{"compound": "a-SiO2 with an OH site density of 4.1 sites/nm²", "system": "reaction O-[C5H13O2Si]* + HfCp2Me2 → O-Hf(C5H5)2Me* + [C5H13O2Si]Me (HfCp2Me2 = bis(cyclopentadienyl)dimethylhafnium) at a full inhibitor layer of trimethoxy(propyl)silane (bound by Si(nPr)(OMe)3 + H* → SiC5H13O2* + CH4O; 2.8 per nm²), surface cell area 1.45 nm², p = 10 Pa", "method": "transition-state theory on optB88-vdW//r2SCAN+rVV10", "remark": "not checked against measurements; from a constrained structure, not a true saddle; one patch of a glass that a learned potential made; the final products' energy is unknown; the slab has a lower form; with estimated vibrations", "log10 of the net rate per site in s⁻¹, ignoring competing reactions (150 °C)": -31.9, "log10 of the net rate per site in s⁻¹, ignoring competing reactions (250 °C)": -26.2, "log10 of the net rate per site in s⁻¹, ignoring competing reactions (350 °C)": -22.3}
{"compound": "a-Al2O3 with an OH site density of 7.2 sites/nm²", "system": "reaction O-H* + Si2H6 → O-SiH3* + SiH4, surface cell area 1.11 nm², p = 10 Pa", "method": "transition-state theory on optB88-vdW//r2SCAN+rVV10", "remark": "r2SCAN+rVV10 missed its lab check on sticking probabilities; includes a surface proton's move; one patch of a glass that a learned potential made; other bonds change too; the slab has a lower form", "log10 of the net rate per site in s⁻¹, ignoring competing reactions (150 °C)": -4.5, "log10 of the net rate per site in s⁻¹, ignoring competing reactions (250 °C)": -3.6, "log10 of the net rate per site in s⁻¹, ignoring competing reactions (350 °C)": -3.1, "log10 of the net rate per site in s⁻¹, ignoring competing reactions (450 °C)": -2.6}